Simulation summary

monoclinic HfO2, (C_O + Nb_Hf) complex, charge +2, spin 1/2, on the O site with 3 Hf at a mean 2.08 Å, about C1 symmetry, nucleus: Hf with 7 O at 2.04 to 2.29 Å, 3.06 Å from the atom with the most spin; r2SCAN on HSE06 geometries; spin density integrated over the atom's Voronoi cell 0.006 electrons
3C-SiC (F-43m), W on Si's site, 3C polytype, charge 0, spin 1, about Td symmetry, nucleus: W with 4 C at 2.03 Å, part of the defect and with the most spin; HSE06; spin density integrated over the atom's Voronoi cell 1.421 electrons; PAW-sphere s spin population of the atom 0.108 electrons; d-orbital spin population in the atom's PAW sphere 1.303 electrons; Nf↑ − Nf↓ in the atom's PAW sphere -0.002 electrons